DFT results

gaseous SiMe(SH), name: methyl(sulfanyl)silicon | binary-encounter-Bethe (BEB) theory on Hartree-Fock orbitals with an ωB97M-V threshold (remark: not checked against measurements) | total electron-impact ionization cross section at 10 eV: 0.379 Å² | total electron-impact ionization cross section at 12 eV: 1.12 Å² | total electron-impact ionization cross section at 15 eV: 2.57 Å² | total electron-impact ionization cross section at 20 eV: 5.17 Å² | total electron-impact ionization cross section at 30 eV: 8.38 Å² | total electron-impact ionization cross section at 50 eV: 10.5 Å²
gaseous GaCl2(StBu), name: (tert-butanethiolato)dichlorogallium | binary-encounter-Bethe (BEB) theory on Hartree-Fock orbitals with an ωB97M-V threshold (remark: not checked against measurements) | total electron-impact ionization cross section at 10 eV: 0.0875 Å² | total electron-impact ionization cross section at 12 eV: 0.524 Å² | total electron-impact ionization cross section at 15 eV: 2.57 Å² | total electron-impact ionization cross section at 20 eV: 7.63 Å² | total electron-impact ionization cross section at 30 eV: 14.8 Å² | total electron-impact ionization cross section at 50 eV: 20.8 Å²
gaseous AlEt2Cl, name: chlorodiethylaluminium | binary-encounter-Bethe (BEB) theory on Hartree-Fock orbitals with an ωB97M-V threshold (remark: not checked against measurements) | total electron-impact ionization cross section at 10 eV: 0.0883 Å² | total electron-impact ionization cross section at 12 eV: 0.443 Å² | total electron-impact ionization cross section at 15 eV: 2.14 Å² | total electron-impact ionization cross section at 20 eV: 6.26 Å² | total electron-impact ionization cross section at 30 eV: 12.0 Å² | total electron-impact ionization cross section at 50 eV: 16.5 Å²
gaseous Ti(MeCp)Br3, name: tribromo(methylcyclopentadienyl)titanium | binary-encounter-Bethe (BEB) theory on Hartree-Fock orbitals with an ωB97M-V threshold (remark: not checked against measurements; Hartree-Fock's electronic state may differ from DFT's) | total electron-impact ionization cross section at 10 eV: 0.255 Å² | total electron-impact ionization cross section at 12 eV: 1.34 Å² | total electron-impact ionization cross section at 15 eV: 4.96 Å² | total electron-impact ionization cross section at 20 eV: 11.2 Å² | total electron-impact ionization cross section at 30 eV: 19.5 Å² | total electron-impact ionization cross section at 50 eV: 26.0 Å²